formula & symmetry & functional & remark & result \\
\hline
Al$_{4}$Ga$_{2}$O$_{9}$ & P-3c1 & r²SCAN & - & particle elongation (Gibbs–Wulff construction) 1; Wulff shape flatness 1.17; largest {hkl} Wulff area fraction 37 %; surface energy weighted by Wulff facet area fractions 1.80 J m⁻²; formation energy at a particle size of 5 nm -2.765 eV atom⁻¹; Wadell sphericity of the Wulff polyhedron 0.94 \\
W$_{5}$Ta$_{6}$Ti & Immm & r²SCAN & - & particle elongation (Gibbs–Wulff construction) 1.01; Wulff shape flatness 1.01; surface energy weighted by Wulff facet area fractions 2.99 J m⁻²; formation energy at a particle size of 5 nm 0.324 eV atom⁻¹; Wadell sphericity of the Wulff polyhedron 0.94 \\
ordered Hf$_{0.5}$Zr$_{0.5}$ & P-6m2 & r²SCAN & - & particle elongation (Gibbs–Wulff construction) 1.06; Wulff shape flatness 1; largest {hkl} Wulff area fraction 41 %; surface energy weighted by Wulff facet area fractions 1.91 J m⁻²; formation energy at a particle size of 5 nm 0.344 eV atom⁻¹; Wadell sphericity of the Wulff polyhedron 0.97 \\
Hf4ZnN2 & Cmcm & r²SCAN & - & particle elongation (Gibbs–Wulff construction) 1.09; Wulff shape flatness 1.01; largest {hkl} Wulff area fraction 43 %; surface energy weighted by Wulff facet area fractions 2.082 J m⁻²; formation energy at a particle size of 5 nm -0.986 eV atom⁻¹; Wadell sphericity of the Wulff polyhedron 0.92 \\
Ca2Pd2In & C2/c & r2SCAN+rVV10 & - & particle elongation (Gibbs–Wulff construction) 1.07; Wulff shape flatness 1.01; largest {hkl} Wulff area fraction 17 %; surface energy weighted by Wulff facet area fractions 1.09 J m⁻²; formation energy at a particle size of 5 nm -0.558 eV atom⁻¹; Wadell sphericity of the Wulff polyhedron 0.96 \\
Au$_{2}$CuSr$_{3}$ & Pnma & r2SCAN+rVV10 & - & particle elongation (Gibbs–Wulff construction) 1.23; Wulff shape flatness 1.086; largest {hkl} Wulff area fraction 43 %; surface energy weighted by Wulff facet area fractions 0.67 J m⁻²; formation energy at a particle size of 5 nm -0.384 eV atom⁻¹; Wadell sphericity of the Wulff polyhedron 0.92 \\
Mo$_{5}$Ti & C2/m & r²SCAN & - & particle elongation (Gibbs–Wulff construction) 1.01; Wulff shape flatness 1; surface energy weighted by Wulff facet area fractions 3.013 J m⁻²; formation energy at a particle size of 5 nm 0.252 eV atom⁻¹; Wadell sphericity of the Wulff polyhedron 0.96 \\
BiTl$_{2}$Ca & P4/mmm & r2SCAN+rVV10 & - & particle elongation (Gibbs–Wulff construction) 1; Wulff shape flatness 1.265; surface energy weighted by Wulff facet area fractions 0.55 J m⁻²; formation energy at a particle size of 5 nm -0.316 eV atom⁻¹; Wadell sphericity of the Wulff polyhedron 0.92 \\
HfPt5Al & P4/mmm & r²SCAN & - & particle elongation (Gibbs–Wulff construction) 1; Wulff shape flatness 1.1; largest {hkl} Wulff area fraction 36.8 %; surface energy weighted by Wulff facet area fractions 2.10 J m⁻²; formation energy at a particle size of 5 nm -0.763 eV atom⁻¹; Wadell sphericity of the Wulff polyhedron 0.95 \\
CuSe2 & Pa-3 & r2SCAN+rVV10 & - & particle elongation (Gibbs–Wulff construction) 1; Wulff shape flatness 1; surface energy weighted by Wulff facet area fractions 0.419 J m⁻²; formation energy at a particle size of 5 nm -0.073 eV atom⁻¹ \\
Cu$_{3}$As & Pmmn & r²SCAN & with most of the surface rearranged & particle elongation (Gibbs–Wulff construction) 1.12; Wulff shape flatness 1.22; largest {hkl} Wulff area fraction 28 %; surface energy weighted by Wulff facet area fractions 0.654 J m⁻²; formation energy at a particle size of 5 nm 0.129 eV atom⁻¹; Wadell sphericity of the Wulff polyhedron 0.89 \\
CoAl6Ge2 & P-62m & r²SCAN & - & particle elongation (Gibbs–Wulff construction) 1.33; Wulff shape flatness 1; largest {hkl} Wulff area fraction 52 %; surface energy weighted by Wulff facet area fractions 0.87 J m⁻²; formation energy at a particle size of 5 nm 0.003 eV atom⁻¹; Wadell sphericity of the Wulff polyhedron 0.93 \\
Sn$_{2}$Cd$_{2}$Sb$_{3}$N & C2 & r2SCAN+rVV10 & - & particle elongation (Gibbs–Wulff construction) 1.02; Wulff shape flatness 1.031; largest {hkl} Wulff area fraction 26 %; surface energy weighted by Wulff facet area fractions 0.55 J m⁻²; formation energy at a particle size of 5 nm 0.201 eV atom⁻¹; Wadell sphericity of the Wulff polyhedron 0.94 \\
LiMg & Imma & r2SCAN+rVV10 & - & particle elongation (Gibbs–Wulff construction) 1.02; Wulff shape flatness 1.01; surface energy weighted by Wulff facet area fractions 0.75 J m⁻²; formation energy at a particle size of 5 nm 0.068 eV atom⁻¹; Wadell sphericity of the Wulff polyhedron 0.95 \\
hexagonal GaTe & P6$_{3}$/mmc & r2SCAN+rVV10 & - & particle elongation (Gibbs–Wulff construction) 1; Wulff shape flatness 4.68; largest {hkl} Wulff area fraction 70 %; surface energy weighted by Wulff facet area fractions 0.28 J m⁻²; formation energy at a particle size of 5 nm -0.315 eV atom⁻¹; Wadell sphericity of the Wulff polyhedron 0.64 \\
Ga4Sb3As & P-43m & r2SCAN+rVV10 & - & particle elongation (Gibbs–Wulff construction) 1; Wulff shape flatness 1; surface energy weighted by Wulff facet area fractions 0.712 J m⁻²; formation energy at a particle size of 5 nm -0.088 eV atom⁻¹; Wadell sphericity of the Wulff polyhedron 0.94 \\
Ga$_{2}$Sm & P6/mmm & r²SCAN & - & particle elongation (Gibbs–Wulff construction) 1; Wulff shape flatness 1.086; surface energy weighted by Wulff facet area fractions 1.16 J m⁻²; formation energy at a particle size of 5 nm -0.604 eV atom⁻¹; Wadell sphericity of the Wulff polyhedron 0.91 \\
WCaO$_{4}$ & I4$_{1}$/a & r2SCAN+U & - & particle elongation (Gibbs–Wulff construction) 1; Wulff shape flatness 1.171; largest {hkl} Wulff area fraction 36 %; surface energy weighted by Wulff facet area fractions 0.67 J m⁻²; formation energy at a particle size of 5 nm -2.745 eV atom⁻¹; Wadell sphericity of the Wulff polyhedron 0.94 \\
Al$_{9}$Mn$_{3}$Si & P6$_{3}$/mmc & r²SCAN & - & particle elongation (Gibbs–Wulff construction) 1.059; Wulff shape flatness 1; largest {hkl} Wulff area fraction 31 %; surface energy weighted by Wulff facet area fractions 1.47 J m⁻²; formation energy at a particle size of 5 nm -0.073 eV atom⁻¹; Wadell sphericity of the Wulff polyhedron 0.97 \\
MnTm$_{2}$Ge$_{4}$O$_{12}$ & Cmme & r2SCAN+U & - & particle elongation (Gibbs–Wulff construction) 1.03; Wulff shape flatness 1.091; largest {hkl} Wulff area fraction 33 %; surface energy weighted by Wulff facet area fractions 1.22 J m⁻²; formation energy at a particle size of 5 nm -2.438 eV atom⁻¹; Wadell sphericity of the Wulff polyhedron 0.94 \\
In$_{12}$Pt$_{7}$La$_{2}$ & P-6 & r2SCAN+rVV10 & - & particle elongation (Gibbs–Wulff construction) 1; Wulff shape flatness 1.122; largest {hkl} Wulff area fraction 32 %; surface energy weighted by Wulff facet area fractions 1.13 J m⁻²; formation energy at a particle size of 5 nm -0.520 eV atom⁻¹; Wadell sphericity of the Wulff polyhedron 0.97 \\
FeSb$_{2}$O$_{6}$ & P4$_{2}$/mnm & r²SCAN & - & particle elongation (Gibbs–Wulff construction) 1.1; Wulff shape flatness 1; surface energy weighted by Wulff facet area fractions 0.881 J m⁻²; formation energy at a particle size of 5 nm -1.473 eV atom⁻¹; Wadell sphericity of the Wulff polyhedron 0.93 \\
Gd3InO6 & R-3 & r²SCAN & - & particle elongation (Gibbs–Wulff construction) 1; Wulff shape flatness 1.04; largest {hkl} Wulff area fraction 34 %; surface energy weighted by Wulff facet area fractions 1.269 J m⁻²; formation energy at a particle size of 5 nm -3.095 eV atom⁻¹; Wadell sphericity of the Wulff polyhedron 0.93 \\
ZrLaN$_{2}$ & R-3m & r²SCAN & - & particle elongation (Gibbs–Wulff construction) 1.05; Wulff shape flatness 1; largest {hkl} Wulff area fraction 97 %; surface energy weighted by Wulff facet area fractions 1.06 J m⁻²; formation energy at a particle size of 5 nm -1.617 eV atom⁻¹; Wadell sphericity of the Wulff polyhedron 0.82 \\